SrIrSn (space group P4/nmm) by PBEsol => wavenumber of the lowest-lying optical phonon at the Brillouin zone centre (negative if imaginary) 73.64 1/cm
TiAgGa (space group P4/nmm) by r2SCAN => ρ_calc 7.612 g/cc, mean nearest-neighbour (NN) spacing 2.788 Å, lattice parameter a 2.880 Å, unit-cell edge length c 11.86 Å, mean bond length between the Ti site and its 9 nearest neighbours 2.841 Å
MgS2 (space group Pa-3), -1% biaxial strain in the (001) plane by evGW@r2SCAN => theoretical minimum direct energy gap 4.777 eV
ordered MgS0.25Se0.75 (space group Pm-3m), +0.8% uniaxial strain along [110] by r2SCAN => volume per atom 19.8 A^3/atom
Ga2TeS5 (space group P1) by r2SCAN (remark: doubtful: two programs disagree under PBEsol) => volume per atom 26.5 A^3/atom
HfNb2VN4 (space group P3m1) by MS0 => ΔE_f -1.24 eV/atom
CaGeS2 (space group Pm), on the lattice of CaGeSe2 by HSE06 => theoretical minimum direct energy gap 1.373 eV
CaCd2ZnTe4 (space group R3m) by LDA (remark: without LO-TO splitting) => ω_max(Γ) 234 1/cm
HfAuCuIn (space group F-43m) by mBEEF => ΔE_f -0.38 eV/atom
TiW2C2 (space group Immm) by PBEsol (remark: without LO-TO splitting) => ω_max(Γ) 708 1/cm
Cd5Sn3Se8 (space group R-3m), -1.5% biaxial strain in the (0001) plane by HSE06 => volume per atom 24.2 A^3/atom
Rh5Ni (space group P4/mmm), at 4 GPa by MACE-MPA-0 (machine-learned potential) => wavenumber of the lowest-lying optical phonon at the Brillouin zone centre (negative if imaginary) 97.69 1/cm